{"formula": "Zr5Te6", "sg": "P-3m1", "case": "point defect Pb_Zr (site 4 of 4), 1 of 15 replaced", "xc": "r²SCAN", "lattice parameter along the a axis [Å]": 11.92, "lattice constant c [Å]": 7.177, "average of the 11 shortest interatomic distances from the doping site [Å]": 3.394, "change in average atomic volume [%]": 2.077}
{"formula": "Sc3Ru2Cu", "sg": "P4/mmm", "case": "(110) surface plane, t_film = 4.5 Å", "xc": "HSE", "calculated energy gap [eV]": 0.0}
{"formula": "AgBO2", "sg": "I-42d", "case": "(110) surface, 8.2 Å film", "xc": "LDA", "remark": "doubtful: it includes the strain energy of another functional's geometry", "surface energy σ [J/m2]": 0.8}
{"formula": "ZnCr2Te4", "sg": "Fd-3m", "case": "point defect V_Cr (q = 0), 28-atom supercell, referenced to the pure elements", "xc": "r2SCAN+rVV10", "remark": "doubtful: it includes the strain energy of another functional's geometry", "energy of formation [eV]": 2.7}
{"formula": "Cs2KRhF6", "sg": "Fm-3m", "case": "point defect Cs_K (q = 0), 40-atom supercell, referenced to the pure elements", "xc": "GGA-PBEsol", "energy of formation [eV]": 0.9}
{"formula": "MnFe4PtNi4", "sg": "P4mm", "xc": "SevenNet-l3i5 (machine-learned potential)", "remark": "doubtful: it relaxed to a cell whose proportions differ from the given one's by over 8%", "elastic stiffness coefficient c44 [GPa]": 147.5, "VRH Poisson's ratio": 0.343, "longitudinal wave velocity of the polycrystalline aggregate [km s⁻¹]": 6.091, "polycrystalline shear wave velocity [km s⁻¹]": 2.976, "elastic-constant Debye temperature TD [K]": 436.8}
{"formula": "SrRhF6", "sg": "R-3m", "case": "(11-20) surface plane, t_film = 3.6 Å", "xc": "r2SCAN+D3(BJ)", "magnetization M [μ_B/atom]": 0.1}
{"formula": "silver thioarsenate", "sg": "Pmn2_1", "xc": "M08-HX", "calculated energy gap [eV]": 4.3}
{"formula": "Sc6PtSe5", "sg": "C2/m", "case": "(010) surface plane, t_film = 5.7 Å", "xc": "HSE", "remark": "doubtful: it includes the strain energy of another functional's geometry", "surface energy σ [J/m2]": 0.8}
{"formula": "NiAuIn4", "sg": "P4/mmm", "case": "(101) surface, 3.7 Å film", "xc": "HSE", "DOS within ~0.2 eV of EF [states/eV per atom]": 0.520}
{"formula": "ruthenium dioxide", "sg": "C2/m", "case": "point defect Cl_O (site 1 of 3), 1 of 24 replaced", "xc": "GGA-PBEsol", "energy of substitution [eV]": 2.1}
{"formula": "Sc4IrPd3", "sg": "P4/mmm", "xc": "HISS", "DOS within ~0.4 eV of EF [states/eV per atom]": 0.412}
{"formula": "LaPtAs", "sg": "I4_1md", "case": "(110) surface plane, t_film = 8.9 Å", "xc": "WC", "ionization potential (IP) [eV]": 3.5}
{"formula": "Hf2TiSe2Te4", "case": "point defect Bi_Te (next to 3 Hf) in a sheet, 1 of 12 replaced", "xc": "HSE", "DOS within ~0.4 eV of EF [states/eV per atom]": 0.180}
{"formula": "SbBrCl3", "sg": "P1", "case": "point defect I_Br (site 1 of 2), 1 of 6 replaced", "xc": "r2SCANh", "calculated widest gap in the density of states around EF [eV]": 1.971, "calculated E_LUMO − E_HOMO [eV]": 1.929}
{"formula": "hexagonal gallium(III) sulfide", "case": "point defect Se_S (site 1 of 3), 1 of 18 replaced", "xc": "r2SCAN+D4", "remark": "doubtful: it includes the strain energy of another functional's geometry", "energy of substitution [eV]": 0.4}